| formula | space group | case | experiment | method | remark | result |
|---|---|---|---|---|---|---|
| 3R-tungsten(IV) sulfide | R3m | shear strain of +1.2% between the [11-20] and [1-100] directions | unstrained WS2 (3R, R3m): smallest direct gap = 2.06 eV (77 K, A exciton transition energy, exciton binding not added) | HSE06+D3 | - | theoretical smallest direct gap 2.394 eV; energy relative to the unstrained cell 0.589 meV/atom; shear stress 1.232 GPa |
| monoclinic CsLiTeBr4Cl2 | C2 | - | - | HSE12 | - | theoretical band gap 3.61 eV |
| orthorhombic VCu | Cmmm | with the lattice vectors of VIr | - | AM05 | - | density of states within about 0.2 eV of the Fermi level 1.362 states/eV per atom; mean Fermi velocity 1.858 10⁵ m/s |
| trigonal Ca2In2S5 | P-3m1 | - | - | rVV10 | - | hole mass (harmonic mean over directions) 0.617 m_e; shear modulus (Hill average) 16.69 GPa; Young's modulus (Hill average) 44.17 GPa; elastic constant C11 75.96 GPa; elastic constant C12 33.84 GPa |
| trigonal ZrVMo | P3m1 | - | - | r2SCAN | - | volume 17.0 Å³ per atom |
| hexagonal MoN (molybdenum mononitride) | P63/mmc | -1.2% isotropic strain within the (10-10) plane | - | PET-OMAD-S (machine-learned potential) | - | energy relative to the unstrained cell 5.259 meV/atom; mean in-plane stress, positive in tension -7.416 GPa |
| orthorhombic ZrGeO4 (zirconium orthogermanate) | Cmmm | +3% isotropic strain within the (001) plane | - | DD-PBE0 | - | theoretical band gap 3.43 eV |
| tetragonal Ca2GeSiN4 | I-4 | - | - | r2SCAN | - | lowest optical phonon at the zone centre (negative if imaginary) 147.4 cm⁻¹; mean electronic relative permittivity 4.910; long-wavelength refractive index (mean over directions) 2.216; birefringence (extraordinary less ordinary index) -0.052 |
| Ag3AlGa2O6 | C2/m | +2% uniaxial strain along [001] | - | CHGNet 0.3.0 (machine-learned potential) | - | energy relative to the unstrained cell 1.936 meV/atom; uniaxial stress, positive in tension 2.536 GPa |
| tetragonal AgPtPd2 | P4/mmm | - | - | PBEsol | - | bulk modulus 200 GPa |
| Sn2Zn3SeTe4 | R-3m | - | - | r²SCAN+rVV10 | without LO-TO splitting | top optical phonon 154 cm⁻¹ |
| rhombohedral MgHgS2 | R-3m | +1% (0001) biaxial strain, out-of-plane dimension fixed | - | SCAN+rVV10 | - | energy relative to the unstrained cell 1.048 meV/atom; mean in-plane stress, positive in tension 0.859 GPa |
| tetragonal TaNbPd2 | P4/mmm | - | - | MACE-MPA-0 (machine-learned potential) | - | shear modulus (Hill average) 67.99 GPa; Young's modulus (Hill average) 183.5 GPa; elastic constant C11 249.6 GPa; elastic constant C12 199.8 GPa; elastic constant C13 149.8 GPa; elastic constant C33 328.9 GPa |
| orthorhombic ZrNi5 | Cmmm | - | ZrNi5 (AuBe5 type, F-43m): band gap = 0 eV (a metal, no gap) | WC | - | theoretical band gap 0.00 eV |
| monoclinic SrTa2O6 (strontium metatantalate) | C2/m | with the lattice vectors of CaTa2O6 | - | r2SCAN | - | mean distance to the nearest neighbour 1.922 Å; mean distance from the Sr site to its 6 nearest neighbours 2.437 Å |
| tetragonal Y3Co2Zn | P4/mmm | - | - | PBEsol+SOC | - | net moment 0.12 μB per atom |